First-principles data

Task: estimate the G0W0@r2SCAN, before the exciton result for scheelite-type BaMoO4 (I41/a).
Answer: calculated G0W0 band gap without excitonic effects 6.60 eV

Task: estimate the G0W0@r2SCAN, before the exciton result for Ag3PSe4 (Pmn21).
Answer: calculated G0W0 band gap without excitonic effects 1.45 eV